DFT results

[r2SCAN] Ta₂V₃Sn (space group No. 194): reflectivity for light of wavelength 450 nm = 53 %, reflectivity for light of wavelength 550 nm = 55 %, reflectivity for light of wavelength 633 nm = 60 %, reflectivity for light of wavelength 650 nm = 60 %
[r2SCAN] W₅RhIr₄ (space group No. 123): reflectivity for light of wavelength 450 nm = 59 %, reflectivity for light of wavelength 550 nm = 58 %, reflectivity for light of wavelength 633 nm = 59 %, reflectivity for light of wavelength 650 nm = 59 %
[r2SCAN] YSc₂Cu₄Ge₂Si₂ (space group No. 71): reflectivity for light of wavelength 450 nm = 49 %, reflectivity for light of wavelength 550 nm = 50 %, reflectivity for light of wavelength 633 nm = 50 %, reflectivity for light of wavelength 650 nm = 49 %
[r2SCAN] ScNbSnC (space group No. 186): reflectivity for light of wavelength 450 nm = 47 %, reflectivity for light of wavelength 550 nm = 53 %, reflectivity for light of wavelength 633 nm = 51 %, reflectivity for light of wavelength 650 nm = 51 %
[r2SCAN] Y₃Zn₂Si₄ (space group No. 12): reflectivity for light of wavelength 450 nm = 48 %, reflectivity for light of wavelength 550 nm = 55 %, reflectivity for light of wavelength 633 nm = 56 %, reflectivity for light of wavelength 650 nm = 56 %
[r2SCAN] Ta₄CoAs (space group No. 124): reflectivity for light of wavelength 450 nm = 55 %, reflectivity for light of wavelength 550 nm = 55 %, reflectivity for light of wavelength 633 nm = 56 %, reflectivity for light of wavelength 650 nm = 57 %
[r2SCAN] LaRhGa₂ (space group No. 11): reflectivity for light of wavelength 450 nm = 51 %, reflectivity for light of wavelength 550 nm = 53 %, reflectivity for light of wavelength 633 nm = 55 %, reflectivity for light of wavelength 650 nm = 55 %
[r2SCAN] Sr₃Pd₃In₈ (space group No. 71): reflectivity for light of wavelength 450 nm = 58 %, reflectivity for light of wavelength 550 nm = 57 %, reflectivity for light of wavelength 633 nm = 60 %, reflectivity for light of wavelength 650 nm = 60 %